1. Bi2ClCuHf4S11 [No. 11]: PBEsol, with faces that a learned potential relaxed and DFT didn't nanoparticle formation energy ΔE_f at a size of 5 nm, using slab models relaxed only with a machine-learned interatomic potential -1.049 eV per atom
2. CuLi3 [No. 225], face: (1 0 0): PBEsol, with faces that a learned potential relaxed and DFT didn't nanoparticle formation energy ΔE_f at a size of 5 nm, using slab models relaxed only with a machine-learned interatomic potential 0.129 eV per atom
3. Eu2B2O5 [P-1]: r2SCAN, with faces that a learned potential relaxed and DFT didn't nanoparticle formation energy ΔE_f at a size of 5 nm, using slab models relaxed only with a machine-learned interatomic potential -2.878 eV per atom
4. strontium nickelate (SrNiO3) [No. 62]: r2SCAN+U, with faces that a learned potential relaxed and DFT didn't nanoparticle formation energy ΔE_f at a size of 5 nm, using slab models relaxed only with a machine-learned interatomic potential -1.757 eV per atom
5. potassium metaphosphate (KPO3) [No. 198]: BEEF-vdW, with faces that a learned potential relaxed and DFT didn't nanoparticle formation energy ΔE_f at a size of 5 nm, using slab models relaxed only with a machine-learned interatomic potential -2.208 eV per atom
6. Bi2MnZr6 [No. 189], face: (0 0 1): r2SCAN, with faces that a learned potential relaxed and DFT didn't nanoparticle formation energy ΔE_f at a size of 5 nm, using slab models relaxed only with a machine-learned interatomic potential -0.066 eV per atom
7. germanium dioxide (GeO2) [No. 87]: r2SCAN, with faces that a learned potential relaxed and DFT didn't nanoparticle formation energy ΔE_f at a size of 5 nm, using slab models relaxed only with a machine-learned interatomic potential -1.675 eV per atom
8. KFe10Ge4As [P4/m]: r2SCAN, with faces that a learned potential relaxed and DFT didn't nanoparticle formation energy ΔE_f at a size of 5 nm, using slab models relaxed only with a machine-learned interatomic potential 0.195 eV per atom
9. KNi2Si2 [No. 139]: r2SCAN, with faces that a learned potential relaxed and DFT didn't nanoparticle formation energy ΔE_f at a size of 5 nm, using slab models relaxed only with a machine-learned interatomic potential -0.072 eV per atom
10. AlZn [No. 187], face: (0 0 1): r2SCAN, with faces that a learned potential relaxed and DFT didn't nanoparticle formation energy ΔE_f at a size of 5 nm, using slab models relaxed only with a machine-learned interatomic potential 0.195 eV per atom
11. Bi2C6In3TaZr6 [No. 164], face: (0 1 7): r2SCAN+rVV10, with faces that a learned potential relaxed and DFT didn't nanoparticle formation energy ΔE_f at a size of 5 nm, using slab models relaxed only with a machine-learned interatomic potential -0.594 eV per atom
12. CuNSr [No. 123]: r2SCAN+rVV10, with faces that a learned potential relaxed and DFT didn't nanoparticle formation energy ΔE_f at a size of 5 nm, using slab models relaxed only with a machine-learned interatomic potential -0.358 eV per atom
13. CuIn5S8 [R-3m]: HSEsol, with faces that a learned potential relaxed and DFT didn't nanoparticle formation energy ΔE_f at a size of 5 nm, using slab models relaxed only with a machine-learned interatomic potential -0.583 eV per atom
14. Y3O [R-3c]: r2SCAN, with faces that a learned potential relaxed and DFT didn't nanoparticle formation energy ΔE_f at a size of 5 nm, using slab models relaxed only with a machine-learned interatomic potential -1.313 eV per atom
15. nickel germanate (Ni2GeO4) [No. 227]: r2SCAN+U, with faces that a learned potential relaxed and DFT didn't nanoparticle formation energy ΔE_f at a size of 5 nm, using slab models relaxed only with a machine-learned interatomic potential -1.434 eV per atom
16. Ga3Se8SiTl3 [No. 112]: r2SCAN+rVV10, with faces that a learned potential relaxed and DFT didn't nanoparticle formation energy ΔE_f at a size of 5 nm, using slab models relaxed only with a machine-learned interatomic potential -0.565 eV per atom